First-principles data

Cd3HgS2Se2 in Amm2, No. 38 was studied in WC, where its calculated band gap equals 0.39 eV. Within PBEsol, substitutional Ir on the Zr site in cubic CZr (substitution level 1/16) is found to have a density of states within about 0.4 eV of the Fermi level of 0.283 states/eV per atom. The (100) surface of MgHf2In3 in Cmmm (4.2 Å film) was studied in r2SCAN, where its mean distance to the nearest neighbour equals 2.961 Å, its distance between the film's outermost nuclei equals 2.357 Å and its shortest distance between two atoms equals 2.810 Å. Within HSE06, As5Ga6Sb in Pmm2, No. 25 is found to have a calculated widest gap near the Fermi level of 0.937 eV and a calculated gap between filled and empty levels of 0.937 eV. Within PBEsol, a (010) slab of Al2As5GaIn2 in Imm2, No. 44 (thickness t = 6.2 Å) is found to have an ionization energy of 5.00 eV. Within PBEsol, a neutral H interstitial in ThRuSi3 in I4mm (25-atom cell, from the pure elements) is found to have a formation energy of 0.38 eV. A (110) slab of ordered Sr0.8Ca0.2Te in I4/mmm, No. 139 (thickness t = 13.1 Å) was studied in PBEsol, where its electron affinity equals 2.87 eV. Within r2SCAN, a (100) slab of MgSiTe4Tl2 in I-42m, No. 121 (thickness t = 16.7 Å) is found to have a surface energy of 0.18 J/m2. Within HISS, Ga2Ir in P-62m, No. 189 is found to have a calculated band gap of 0.00 eV. Within r2SCAN+rVV10, a (101) slab of Br2Cl4K2Mn in I4/mmm, No. 139 (thickness t = 5.7 Å) (remark: doubtful: it includes the strain energy of another functional's geometry) is found to have a surface energy of 0.15 J/m2. ordered HgSe0.5Te0.5 in P-4m2, No. 115 was studied in r2SCAN, where its lattice constant a equals 4.527 Å and its lattice constant c equals 12.67 Å. A (110) slab of Ba5Mg in P4/mmm, No. 123 (thickness t = 9.2 Å) was studied in AM05, where its density of states within about 0.2 eV of the Fermi level equals 1.168 states/eV per atom.